| Compound | System | Functional | Remark | Result |
|---|---|---|---|---|
| SiGe cluster model GeH(SiH3)2-H undergoing Ge-H oxidation by aqueous HO2⁻ | 3 further explicit waters, etchant at 1 mol/L, one-step oxidation | r2SCAN-D4/SMD//B3LYP-D4 | this method missed its lab check; the change with temperature is unreliable; ωB97M-V's barriers for Ge and SiGe are far above those from measured etch rates | lg(k/s⁻¹) per bond from Eyring theory at 80 °C and c(etchant) = 1 mol/L -0.1 |
| the aqueous oxidation of the Si-As bond of SiF3-AsH2 (a cluster model of arsenic-doped silicon) by HO2⁻ | 3 further explicit waters, etchant at 1 mol/L, multistep oxidation | LC-ωPBE-D3(BJ)/SMD//B3LYP-D4 | this method missed its lab check; the change with temperature is unreliable | lg(k/s⁻¹) per bond from Eyring theory at 80 °C and c(etchant) = 1 mol/L 3.2 |
| aqueous etching of the Si–O linkage of the cluster Si(OH)3-OCH3, a model of deposited SiO2, by H3PO4 | 3 further explicit waters, etchant at 1 mol/L, associative path | r2SCAN-D4/SMD//B3LYP-D4 | this method missed its lab check; the change with temperature is unreliable | lg(k/s⁻¹) per bond from Eyring theory at 80 °C and c(etchant) = 1 mol/L 3.0; lg(k/s⁻¹) per bond from Eyring theory at 160 °C and c(etchant) = 1 mol/L 2.7 |
| the aqueous cleavage of the Si-Si bond of SiH3-SiH3 (a cluster model of silicon) by F⁻ | 6 further explicit waters, etchant at 1 mol/L, associative path | LC-ωPBE-D3(BJ)/SMD//B3LYP-D4 | this method missed its lab check; the change with temperature is unreliable; rough, as its top isn't a saddle | lg(k/s⁻¹) per bond from Eyring theory at 80 °C and c(etchant) = 1 mol/L -3.6 |
| the aqueous cleavage of the Si-O bond of Si(CF3)(OH)2-OSiH3 (a cluster model of a low-k film or a silane's monolayer) by HF | 3 further explicit waters, etchant at 1 mol/L, associative path | ωB97M-V/C-PCM//B3LYP-D4 | this method missed its lab check; the change with temperature is unreliable | lg(k/s⁻¹) per bond from Eyring theory at 80 °C and c(etchant) = 1 mol/L 5.6 |
| aqueous cleavage of the Si-Si bond of SiH2-SiH2 in the ring SiH2(SiH2)5 (a cluster model of amorphous silicon) by HF | 3 further explicit waters, etchant at 1 mol/L, associative path | LC-ωPBE-D3(BJ)/SMD//B3LYP-D4 | this method missed its lab check; the change with temperature is unreliable | lg(k/s⁻¹) per bond from Eyring theory at 80 °C and c(etchant) = 1 mol/L -5.4 |
| aqueous-phase hydrolysis of the Si-O linkage by water in the SiF3-OSiH3 cluster representing SiO2 | no further explicit waters, etchant at 1 mol/L, associative path | ωB97M-V/C-PCM//B3LYP-D4 | this method missed its lab check; the change with temperature is unreliable | log10 of the Eyring rate constant per bond (s⁻¹) in pure water at 80 °C -4.6; log10 of the Eyring rate constant per bond (s⁻¹) in pure water at 160 °C -2.2 |
| F⁻-induced rupture of the Si–Si bond in the model silicon cluster Si(SiH3)3-SiH3 in water with NH4⁺ present | 3 further explicit waters, etchant at 1 mol/L, its parts already together, direct path with no adduct | PBE0-D3(BJ)/SMD//B3LYP-D4 | this method missed its lab check; the change with temperature is unreliable | log10 of the reaction rate per bond in 1/s from the Eyring equation at 80 °C with the preassociated etchant complex at 1 M -9.7 |
| aqueous-phase rupture of the Si-H bond of the Si model SiH2(SiH3)-H by F⁻ accompanied by NH4⁺ | 3 further explicit waters, etchant at 1 mol/L, its parts already together, associative path | r2SCAN-D4/SMD//B3LYP-D4 | this method missed its lab check; the change with temperature is unreliable | log10 of the reaction rate per bond in 1/s from the Eyring equation at 80 °C with the preassociated etchant complex at 1 M -0.1 |
| the aqueous cleavage of the Si-O bond of Si(CH3)(OH)2-OSiH3 (a cluster model of a low-k organosilicate) by acetic acid | 3 further explicit waters, etchant at 1 mol/L, associative path | ωB97M-V/C-PCM//B3LYP-D4 | this method missed its lab check; the change with temperature is unreliable | lg(k/s⁻¹) per bond from Eyring theory at 80 °C and c(etchant) = 1 mol/L -1.2 |
| the aqueous cleavage of the Si-N bond of Si(OH)3-NHSiH3 (a cluster model of silicon nitride) by HF2⁻ | 2 further explicit waters, etchant at 1 mol/L, associative path | LC-ωPBE-D3(BJ)/SMD//B3LYP-D4 | this method missed its lab check; the change with temperature is unreliable; ωB97M-V's Si-N barriers are far below those from measured etch rates | lg(k/s⁻¹) per bond from Eyring theory at 80 °C and c(etchant) = 1 mol/L 3.5 |
| the aqueous cleavage of the Ge-Ge bond of GeH(GeH3)(OH)-GeH3 (a cluster model of germanium) by acid hydrolysis with H3O⁺ | 3 further explicit waters, etchant at 1 mol/L, direct path with no adduct | LC-ωPBE-D3(BJ)/SMD//B3LYP-D4 | this method missed its lab check; the change with temperature is unreliable; probably too high, as the hydronium must stay beside the bond; ωB97M-V's barriers for Ge and SiGe are far above those from measured etch rates | lg(k/s⁻¹) per bond from Eyring theory at 80 °C and c(etchant) = 1 mol/L -15.9; lg(k/s⁻¹) per bond from Eyring theory at 160 °C and c(etchant) = 1 mol/L -12.4 |
| Ti–O bond cleavage in Ti(OH)2F-OTi(OH)3 (a cluster model of TiO2) by HF2⁻ in aqueous solution | 3 further explicit waters, etchant at 1 mol/L, a path on which the metal first binds the new group | ωB97M-V/C-PCM//B3LYP-D4 | this method missed its lab check; the change with temperature is unreliable; the metal has fewer neighbors than in many solids, so may react far more easily than its film; the metal may hold too few waters; ωB97M-V's barriers on metals are below measured ones; forms with a further bridge, which can be much lower, were left out | lg(k/s⁻¹) per bond from Eyring theory at 80 °C and c(etchant) = 1 mol/L 2.9 |
| the aqueous cleavage of the Sc-N bond of ScCl2(H2O)-NHSc(OH)2(H2O) (a cluster model of ScN) by F⁻ | 3 further explicit waters, etchant at 1 mol/L, a path on which the metal first binds the new group | ωB97M-V/C-PCM//B3LYP-D4 | this method missed its lab check; the change with temperature is unreliable; the metal has fewer neighbors than in many solids, so may react far more easily than its film; the metal may hold too few waters; ωB97M-V's barriers on metals are below measured ones; forms with a further bridge, which can be much lower, were left out | lg(k/s⁻¹) per bond from Eyring theory at 80 °C and c(etchant) = 1 mol/L 1.5 |
| acid hydrolysis of the Zn–Se bond in the ZnSe cluster model Zn(OH)(H2O)2-SeH by aqueous H3O⁺ | 3 further explicit waters, etchant at 1 mol/L, hydrolysis | PBE0-D3(BJ)/SMD//B3LYP-D4 | this method missed its lab check; the change with temperature is unreliable; the metal has fewer neighbors than in many solids, so may react far more easily than its film; the metal may hold too few waters; ωB97M-V's barriers on metals are below measured ones | lg(k/s⁻¹) per bond from Eyring theory at 80 °C and c(etchant) = 1 mol/L 4.7; lg(k/s⁻¹) per bond from Eyring theory at 160 °C and c(etchant) = 1 mol/L 6.3 |
| the aqueous cleavage of the Si-O bond of Si(CH2NH2)(OH)2-OSiH3 (a cluster model of a low-k film or a silane's monolayer) by water | 3 further explicit waters, in pure water, associative path | LC-ωPBE-D3(BJ)/SMD//B3LYP-D4 | this method missed its lab check; the change with temperature is unreliable | log10 of the Eyring rate constant per bond (s⁻¹) in pure water at 80 °C 4.1; log10 of the Eyring rate constant per bond (s⁻¹) in pure water at 160 °C 4.1 |